First-principles data

Compound	Theory	Remark	Result
Pb(111) deposited on Si-ended La2SiO5(010)	r2SCAN+rVV10	this method failed a lab check: a work of adhesion's change between two substrates	ideal work of separation (W_sep) 0.44 J/m2; Wad (capped at 2γ_metal) 0.44 J/m2; angle of contact 93 °
TiN(001) deposited on CaZrO3(001)	r2SCAN+rVV10	this method failed a lab check: a work of adhesion's change between two substrates	ideal work of separation (W_sep) 1.15 J/m2; Wad (capped at 2γ_metal) 1.15 J/m2; angle of contact 111 °
Ta2C contact on 3C-SiC(100)	r2SCAN with HSE06 band edges	this method failed its lab check	Ec − EF at the interface 0.51 eV; EF − Ev at the interface 1.71 eV
film of crystalline V3Ti on ZrO2	DFT (r2SCAN)	a learned potential made the glass; this method failed its lab check	effective metal work function 3.868 eV